Calculated properties

At the RPBE//rev-vdW-DF2 level, the fragmentation of adsorbed CH₂NCH into CH₂ and HCN adspecies on Al-terminated Ni₂Al₃(10-11) (remark: not checked against measurements) shows a reaction energy with each species adsorbed separately of -0.72 eV.
At the r2SCAN meta-GGA level, the titanium-sulfur pair (TiHf–SO) in monoclinic hafnium oxide (charge +4, at a 3-fold site of O, C1 symmetry, local vibrational mode: the highest of 2, mainly a stretch of O-S) shows a fraction of the mode's kinetic energy on one O atom 1.56 Å from the defect S atom of 0.66 and a proportion of the vibrational mode's kinetic energy localised on the sulfur of the defect of 0.28.
According to rev-vdW-DF2, the reaction Cu(hfac)(vtms)* → Cu(vtms)* + hfac* on Al-terminated θ-CuAl2(001) precovered with 1.6 hfac per nm² (1.83 nm² cell, hfac: hexafluoroacetylacetonate, vtms: vinyltrimethylsilane, SiC5H12) (remark: this method missed its lab check on clean surfaces' barriers; the layer rearranges into a higher form than its reference, and a lower one may exist; it binds differently on the clean surface) has a change in transition-state energy from the clean surface, with both energies relative to the gas of 1.73 eV.
According to r2SCAN meta-GGA, cation–anion codoped Pca2₁ Hf₀.₅Zr₀.₅O₂ (Sc on 6.25% of cation sites, H on 3.12% of anion sites) (zero stress, single Hf₁₅Zr₁₅Sc₂O₆₂H₂ SQS cell, homogeneous polarization switching with polar and spacer layers interchanged) (remark: not checked against measurements; another path to the same state is lower) has a ferroelectric switching barrier of 79.5 meV per formula unit.